DFT results

| Compound | Functional | Calculated band-gap energy [eV] | expt. |
|---|---|---|---|
| rock-salt cesium hydride | DD-r2SCANH with spin-orbit coupling | 4.72 | band gap 4.4 eV (at zero pressure) |